Computed values

Q: What does r2SCAN give for monoclinic Ba2ZnO3 (space group C2/c, no. 15)?
A: The 5p-projected electron count per Ba site in the occupied bands is 5.9, the occupied Ba 5p band centre relative to the VBM is -10.81 eV, the 3d-projected electron count per Zn site in the occupied bands is 9.9, the occupied Zn 3d band centre relative to the VBM is -4.94 eV, the 2p-projected electron count per O site in the occupied bands is 5.4 and the occupied O 2p band centre relative to the VBM is -1.24 eV.

Task: estimate the r2SCAN result for hexagonal LaPt3AuB (space group P6/mmm, no. 191).
Answer: mean Bader atomic volume of lanthanum 20.1 Å^3, mean Bader atomic volume of platinum 18.9 Å^3, mean Bader atomic volume of gold 20.0 Å^3 and mean Bader atomic volume of boron 6.2 Å^3

Task: estimate the r2SCAN result for trigonal Li2ZnS2 (space group P3m1, no. 156).
Answer: effective mass of holes in the a–b plane 2.3 m_0 and hole effective mass along c 0.38 m_0

Q: What does r2SCAN give for monoclinic Li2CaNpF8 (space group C2, no. 5)?
A: The total magnetic moment per atom is 0.0 Bohr magnetons per atom.

Q: What does r2SCAN give for tetragonal TaCo4Al5 (space group P4/mmm, no. 123)?
A: The ΔHf is -0.5 eV atom⁻¹.

Q: What does r²SCAN + spin-orbit coupling give for orthorhombic Nb2Co2Ni (space group Immm, no. 71)?
A: The orbital moment of Nb for a-axis magnetisation is -0.002 μ_B, the orbital moment of Co for a-axis magnetisation is 0.034 μ_B, the orbital moment of Ni for a-axis magnetisation is 0.019 μ_B, the Nb orbital magnetic moment (spin quantization axis along b) is -0.003 μ_B, the Co orbital magnetic moment (spin quantization axis along b) is 0.039 μ_B and the Ni orbital magnetic moment (spin quantization axis along b) is 0.016 μ_B.

Q: What does r²SCAN+U+rVV10 give for trigonal MnScInBr6 (space group P312, no. 149)?
A: The bulk modulus divided by modulus of rigidity is 2.68, the speed of sound (longitudinal) is 2.73 km/s, the speed of sound (transverse waves) is 1.36 km/s, the Debye sound velocity vD is 1.53 km/s, the θD is 144 K and the glass limit of κ_lat is 0.30 W/(m K).

Q: What does r2SCAN give for cubic Cu3Ti4O12 (space group Im-3, no. 204)?
A: The interband part of Im ε(ω) at a photon energy of 3 eV is 3.8 and the interband part of Im ε(ω) at a photon energy of 5 eV is 3.8.

Q: What does HSE06 give for cubic Fr2CuInCl6 (space group Fm-3m, no. 225)?
A: The calculated smallest direct gap is 1.23 eV, the calculated band gap with SOC is 1.22 eV and the calculated min. direct gap (incl. SOC) is 1.22 eV.

Q: What does r2SCAN give for tetragonal Nb3PdCu (space group I4mm, no. 107)?
A: The mean Bader atomic volume of niobium is 16.3 Å^3, the mean Bader atomic volume of palladium is 18.3 Å^3 and the mean Bader atomic volume of copper is 13.9 Å^3.

Task: estimate the r2SCAN result for HfZr2CoRh2Al3 (space group Amm2).
Answer: electric field gradient (EFG) Vzz at hafnium nuclei 8.92 ×10²¹ V/m², asymmetry parameter of the electric field gradient at Hf 0.19, Hf NQCC (absolute value) 727 MHz, max. NQR freq. (Hf) 155 MHz, electric field gradient (EFG) Vzz at zirconium nuclei 3.15 ×10²¹ V/m² and asymmetry parameter of the electric field gradient at Zr 0.19

Q: What does r2SCAN give for Ba8Pd2Pt (space group C2/m)?
A: The Fermi-level DOS including spin-orbit effects is 0.67 per eV per atom.